* tetragonal WO₃ in P4/ncc, tetragonal: DFT (r2SCAN) calculated Eg (direct) 1.479 eV; vs measured: WO3 (P21/c): smallest direct gap = 3.5 eV (direct optical gap, photoelectrochemical)
* ZnCd₂Hg₃S₃Te₃ in Cm, monoclinic, +0.5% isotropic strain within the (001) plane: PBE0 calculated Eg (direct) 0.817 eV